RPBE gives Si at the bcc Mo Σ5 (310)[001] symmetric tilt GB (one segregated atom for every 0.78 nm² of boundary) (remark: the same calculation in r2SCAN missed its lab check) an E_seg at the most favorable segregation site, relative to a substitutional site in bulk Mo (negative if bound) of -0.53 eV.
DFT-PBEsol predicts that Ti at the coincidence interface of Mo(110) with Ti-terminated TiN(111) (one impurity atom per 0.98 nm², near-coincidence match of 14:13 surface cells, in-plane rotation 0.8°, misfit accommodated by straining TiN 0.2% and -2.7%) (remark: not checked against measurements; an idealized interface, with no sites tried inside the TiN) has an E_seg at the most favorable segregation site, relative to a substitutional site in bulk Mo (negative if bound) of 0.14 eV.